Simulation summary

Within DD-PBE0 on r2SCAN geometries, an Ca atom inserted into amorphous SiO2 (charge +2, mean over cells) (remark: not checked against measurements; a learned potential made the glass) is found to have an activation barrier for moving 10 Å from the ground-state site of 1.02 eV.

the gas-phase ion-pair formation e⁻ + NEtMe → CH3CH2NCH2⁺ + H⁻ + e⁻ (parent molecule: ethylmethylaminyl radical) was studied in PBE0-D3(BJ)//ωB97X-D3(BJ) (remark: not checked against measurements), where its thermodynamic threshold (T = 0 K) equals 9.66 eV.

Within PBEsol + dilute-defect thermodynamics, a Ca interstitial (Ca_i) in calcium disilicide in R-3m (remark: not checked against measurements) is found to have a low-temperature effective formation energy at exact stoichiometry of 3.68 eV.

Within r2SCAN+rVV10, diffusion of the Si vacancy along the coincidence interface of tetragonal MoSi2(110) with two sheets of graphene (matched at 4:13 surface cells, rotated by 13.9°, graphene strained by 2.1% and 1.8%) (remark: the same calculation in r2SCAN missed its lab check; an idealized interface) is found to have a segregation energy relative to the same defect in bulk MoSi2 (negative = favourable) of -1.73 eV.

An S atom (in C2H5S; bonded to C, and to 3 Ru of the surface) of the adsorbed product of the step EtSH → SEt* + H* (EtSH dissociates at a bond to H) on clean Ru(0001) (coverage 0.99 per nm²) was studied in PBEsol ΔSCF on r2SCAN+rVV10 geometries (remark: its lab check passed, but had no case like this; the product may have lower forms), where its BE(S 2p3/2) relative to the Fermi edge with single-line experimental calibration equals 162.91 eV.

Within r2SCAN-D4/SMD//B3LYP-D4, the aqueous cleavage of the Si-O bond of Si(CH2NH2)(OH)2-OSiH3 (a cluster model of a low-k film or a silane's monolayer) by water (helped by H3PO4) (3 further explicit waters, etchant at 1 mol/L, associative path) (remark: this method missed its lab check) is found to have a relative free energy of the product complex (PC) at 25 °C, with the sum of the isolated reactants set to zero of -36.2 kJ/mol.

the reaction ZrF(NH2)(g) + e⁻ → ZrF(g) + NH2⁻(g) was studied in B2GP-PLYP-D3(BJ)//ωB97X-D3(BJ) (remark: not checked against measurements; a ground state's spin is unsure; spin-contaminated), where its thermodynamic threshold (T = 0 K) equals 3.65 eV.

the Σ77 (645)[11-2] symmetric tilt grain boundary in fcc Ir was studied in GGA-PBEsol (remark: the same calculation in r2SCAN missed its lab check), where its grain boundary formation energy equals 1.700 J m⁻².